Simulation summary

Calculations on a neutral Ni-on-Zr antisite in Zr4NiGa (I422) (24-atom cell) with HSE06 hybrid DFT yield an electronic DOS in a window of about ±0.4 eV centered on the Fermi energy of 0.795 states/eV per atom.

Calculations on a (11-20)-oriented V6Mo surface (R-3) (5.6 Å thick film) with DFT (PBEsol) yield a work function Φ of 4.24 eV.